Computed values

Formula  Symmetry  System  Functional  Remark  Atomic spin population (Voronoi partitioning) [electrons]
diamond-cubic Ge  No. 227  (Ga_{Ge}–V_{Ge}) defect complex, at the measured lattice, charge 0, spin 1/2, about Cs symmetry, nucleus: Ge with 3 Ge at 2.47 to 2.48 Å, with the most spin  DD-PBE0 on HSE06 geometries  sensitive to the k-mesh  0.300